FeCo6Ge [P-6m2] by DFT (PBEsol) → average DOS within approximately ±0.4 eV of the Fermi level 1.262 states/eV per atom, spin polarization around the Fermi energy -37.37 %, maximum local spin moment 2.414 μ_B
AgInSn3(100) slab [C2/m], slab thickness = 9.2 Å by DFT (PBEsol) → work function Φ 4.0 eV